isolated Cu adatom on a monolayer of Zn grown pseudomorphically on Cu(100) / transition-state theory on r2SCAN+rVV10 (remark: not checked against measurements; the added element's arrangement is assumed) / adatom hop rate per path along the easy diffusion direction at 25 °C 2.2e+10 s⁻¹ / adatom hop rate per path along the easy diffusion direction at 100 °C 6.1e+10 s⁻¹
amorphous InGaZnO4, Zn atom (bonded to 4 O at 1.99 to 2.02 Å), defect-free, quenched sample 7 / LAK on r2SCAN geometries (remark: such values missed their lab check; a learned potential made the glass) / ⁶⁷Zn quadrupolar coupling constant C_Q 15.3 MHz
Zr₃Al₂ (#136), r2SCAN structure / r2SCAN + SOC + Boltzmann transport with a constant mean free path (remark: not checked against measurements) / transverse Lorentz-force magnetoresistance Δρ/ρ (mean over three axes, B × MFP = 100 T nm) 4.4 % / transverse Lorentz-force magnetoresistance Δρ/ρ (mean over three axes, B × MFP = 1000 T nm) 80 % / longitudinal orbital magnetoresistance Δρ/ρ at Bℓ = 100 T nm, averaged over three axes 1.7 % / longitudinal orbital magnetoresistance Δρ/ρ at Bℓ = 1000 T nm, averaged over three axes 20 %
gas-phase reaction CoCp(CO)2 + Si(OH)(NH2)3 → Co(OSi(NH2)3)(CO)2 + CpH, second reactant: a molecular model of a silanol on nitride; surface modeled: silicon nitride / ωB97M-V//ωB97X-D3(BJ) (remark: not checked against measurements; another of the model's groups binds in the highest saddle, which may lie too low; part of the path wasn't followed, so the barrier may be higher) / activation enthalpy ΔH‡ at 298 K for the singlet pathway from isolated reactants 119.3 kJ mol⁻¹
interstitial O at the asymmetric 70° grain boundary (10 -6 -4 1)/(8 -6 -2 -9) in hcp Ru, site ranked 100 of 137 from the most stable by a learned potential, 0.99 solute atoms per nm² / PBEsol (remark: not checked against measurements) / energy of segregation from the most favorable bulk Ru site (negative for exothermic segregation) -0.82 eV
amorphous phase of In-Ga-Zn-O with 2:1:1 cation stoichiometry, O atom (neighbours In at 2.05 Å (which has 5 O), In at 2.10 Å (5 O), In at 2.12 Å (4 O); 2.32 Å from the defect) at an O vacancy (charge +1; the missing O was bonded to 3 In; nearest metals In at 1.8 Å, In at 2.1 Å, In at 2.3 Å, In at 3.1 Å and Ga at 3.3 Å) / r2SCAN (remark: not checked against measurements; a learned potential made the glass; it may ionize in a larger cell; this form is never the stable one in HSE06) / ¹⁷O isotropic hyperfine coupling constant -88.0 MHz / smallest-magnitude principal component of the oxygen-17 hyperfine interaction -81.0 MHz / intermediate-magnitude principal value of the ¹⁷O hyperfine tensor -82.0 MHz / ¹⁷O hyperfine coupling A_zz (largest-magnitude principal value) -100 MHz
Cu2/Rh(111), lowest form found, unreacted with the surface / RPBE (remark: the same calculation in r2SCAN+rVV10 missed its lab check) / island binding energy per atom with respect to well-separated adatoms (> 0 if bound) 0.10 eV / detachment energy of one atom to an isolated adatom 0.21 eV / E/atom above the bulk metal 0.35 eV / per-atom atomisation energy of the adsorbed cluster into gas-phase atoms, leaving the clean slab 2.69 eV
surface reaction WF₅_ads → WF₄_ads + F_ads on single-crystal W(110) / harmonic transition-state theory on rev-vdW-DF2 (remark: this method missed its lab check on barriers; the saddle is mainly another motion than the bond's breaking) / log10 of the forward rate constant in s⁻¹ at 200 °C 9.2 / log10 of the forward rate constant in s⁻¹ at 300 °C 9.8 / log10 of the forward rate constant in s⁻¹ at 400 °C 10.1 / log10 of the reverse rate constant in s⁻¹ at 300 °C, per site at unit coverages 4.5
amorphous Al₂O₃ on an amorphous InGa₃Zn₂O₈ substrate, O atom (bonded to 1 H at 0.96 Å, 1 Al at 1.88 Å and 1 Ga at 1.97 Å; bonded to the added H; 0.4 Å into the amorphous Al2O3 from the interface) at an O vacancy with added 2 H (charge +2; 0.9 Å into the amorphous InGa3Zn2O8 from the interface) in a stack / r2SCAN ΔSCF on HSE06 geometries (remark: atoms' shifts narrowly missed their lab check; one small model of the interface; includes a wider rearrangement of the stack) / O 1s binding energy shift with respect to the same atom without the defect 1.45 eV
alpha-quartz silicon dioxide, beryllium on the silicon site, charge -1, spin 1/2, about C1 symmetry, nucleus: O with 2 Si at 1.61 to 1.63 Å, 4.8 Å from the atom with the most spin / DD-PBE0 on HSE06 geometries / ¹⁷O A_iso -7.82 MHz / A_dip(¹⁷O) (A∥ = A_iso + 2A_dip) -3.19 MHz / ¹⁷O nuclear quadrupole coupling e²Qq/h -5.72 MHz / spin-up minus spin-down electron count in the atom's Voronoi cell 0.016 electrons
monoclinic hafnium dioxide, lithium on the hafnium site, net spin 1 μB at charge 0 and 0 μB at charge -1 / DD-r2SCAN (remark: such barriers missed their lab check, and real ones can be far lower) / electron capture barrier E_b (classical, CCD, initial charge state q = 0) 1.69 eV / Marcus barrier height for electron trapping at the defect with charge 0 1.53 eV
gas-phase dissociative ionization e⁻ + BH2(NHMe) → BH(NHMe)⁺ + H + 2 e⁻ / r2SCAN-D4//ωB97X-D3(BJ) (remark: not checked against measurements) / thermodynamic threshold (T = 0 K) 11.12 eV
polar o-phase (Pca21) ZrO₂ (011) film with 6 layers of metal ions and vacuum on both sides, polar axis c, 1×2 cell, with 1 × (O²⁻ added on the positive face and O²⁻ taken off on the negative face) per 76 Å² cell / r2SCAN+rVV10 (remark: not checked against measurements) / tensile surface stress along the 5.27 Å in-plane lattice vector (compression negative) -0.80 N/m / surface stress ⊥ 5.27 Å cell edge (+ tensile, − compressive) 5.05 N/m / shear surface stress along the 5.27 Å cell edge (absolute value) 0.54 N/m
elementary step SiHBr₂* + * → SiHBr* + Br* on tetragonal MoSi₂(112) with Si termination / harmonic transition-state theory on rev-vdW-DF2 (remark: this method missed its lab check on barriers; the saddle is mainly another motion than the bond's breaking) / log10 of the forward rate constant in s⁻¹ at 200 °C 10.9 / log10 of the forward rate constant in s⁻¹ at 300 °C 11.2 / log10 of the forward rate constant in s⁻¹ at 400 °C 11.3 / log10 of the reverse rate constant in s⁻¹ at 300 °C, per site at unit coverages 7.2
tetragonal-phase (P4mm) BaTiO₃(001) with RuO₂-terminated SrRuO₃(001) top and bottom contacts shorted together, 17 cation planes thick, ending in BaO, cubic perovskite SrRuO3 strained to fit the film, abrupt single-domain model, with La in place of all the outermost cations at its top interface, polarized away from the top interface, reached by spontaneous reversal from the opposite polarity / RPBE on r2SCAN+rVV10 geometries (remark: the same calculation in HSE06 missed its lab check; sensitive to spin; a band edge is near the Fermi level in r2SCAN+rVV10, so carriers may spill into the film) / conduction-band offset from the electrode Fermi level (P away from the interface) 0.26 eV / E_C − E_F at the interface that the polarisation points towards -0.01 eV / E_F − E_V at the interface that the polarisation points away from 1.65 eV / hole barrier Φ_h at the interface with positive bound polarization charge 1.91 eV
gas-phase reaction ZnHCl → Zn + HCl / CCSD(T)//PBE0-D3(BJ) (remark: not checked against measurements) / ΔH(298 K) of reaction 117.4 kJ mol⁻¹
gas-phase ligand-exchange reaction NbBr₅ + BH₃ → NbHBr₄ + BH₂Br / collision-limit rate theory on r2SCAN-D4//ωB97X-D3(BJ) (remark: not checked against measurements; no saddle was found, and the real rate may be far lower) / upper limit to log₁₀ k at 100 °C (high-pressure limit, k in cm³ molecule⁻¹ s⁻¹) -10.0 / upper limit to log₁₀ k at 200 °C (high-pressure limit, k in cm³ molecule⁻¹ s⁻¹) -9.6 / upper limit to log₁₀ k at 300 °C (high-pressure limit, k in cm³ molecule⁻¹ s⁻¹) -9.5 / upper limit to log₁₀ k at 400 °C (high-pressure limit, k in cm³ molecule⁻¹ s⁻¹) -9.3
polar orthorhombic (Pca2_1) HfO₂, Y on 6.25% of cation sites, compensating O vacancies on 1.56% of O sites, uncompensated O vacancies on 3.12% of O sites, stress-free, one quasi-random Hf30Y2O61 cell / r2SCAN (remark: not checked against measurements; an electronic state is unsure) / calculated E_gap (counting any defect levels) 1.1 eV
amorphous Si₂N₂O substrate exposing 1.7 NH₂, 3.4 OH and 3.4 NH sites per square nanometer, reaction BuSH → SBu* + H* (by S-H scission, opening one of the surface's Si-N bonds; BuSH = butanethiol), 1.18 nm² cell / optB88-vdW//r2SCAN+rVV10 (remark: not checked against measurements; its edge-sharing tetrahedra may be unusually reactive; one patch of a glass that a learned potential made; the slab has a lower form) / reaction energy from the separated reactants to the adsorbed products -0.98 eV
beta-Si3N4 (P63/m), P on Si's site next to interstitial H, net spin 0 μB at charge 0 and 1 μB at charge -1 / r2SCAN (remark: it has rearranged away from the named sites; one charge is never the lowest (negative U)) / mass-weighted displacement ΔQ between charge states 0 and -1 3.01 amu^½ Å / maximum ionic displacement between the 0 and -1 charge states 0.44 Å
amorphous In-Ga-Zn oxide (In:Ga:Zn = 1:3:6), Zn atom (bonded to 4 O; 3.58 Å from the defect) at interstitial H (charge -1; as a hydroxyl; nearest metals Ga at 2.4 Å, Zn at 2.5 Å, Zn at 2.6 Å, Zn at 2.7 Å and Ga at 2.9 Å) / HSE06 on r2SCAN geometries (remark: such values missed their lab check; a learned potential made the glass; metals trap two of the electrons, and in HSE06 such forms are almost never as stable as charge +1; includes a lasting rearrangement of the glass) / ⁶⁷Zn quadrupolar coupling constant C_Q -22.8 MHz
reaction Ir(hfac)* + O* → Ir* + CF3C(O)2CHC(CF3)O* on Ir(211), hfac: hexafluoroacetylacetonate / harmonic transition-state theory on r2SCAN+rVV10//rev-vdW-DF2 (remark: the same calculation in rev-vdW-DF2 missed its lab check on barriers; the barrier may be too low, as DFT didn't follow the whole path; a much lower path may exist) / base-10 logarithm of the per-site forward rate constant in s⁻¹ at 200 °C and unit coverages -9.8 / base-10 logarithm of the per-site forward rate constant in s⁻¹ at 300 °C and unit coverages -6.0 / base-10 logarithm of the per-site forward rate constant in s⁻¹ at 400 °C and unit coverages -3.3 / log10 of the reverse rate constant in s⁻¹ at 300 °C, per site at unit coverages 4.6
gas-phase dissociation BF3(NHMe2) → BF2(NHMe2) + F / B2GP-PLYP-D3(BJ)//ωB97X-D3(BJ) (remark: not checked against measurements) / BDE(0 K) 7.34 eV
gas-phase reaction Al(MeCp) → Al + MeCp / r2SCAN-D4//PBE0-D3(BJ) (remark: not checked against measurements) / enthalpy change for the reaction at 298 K 372.4 kJ mol⁻¹